DFT results

With r²SCAN, we obtain for orthorhombic Os1 Re1 U1 (space group Cmcm) (non-spin-polarized) a calculated density of 19.28 g/cm^3, a cohesive energy per atom of 7.08 eV/atom and a N(EF) of 1.723 per eV per atom.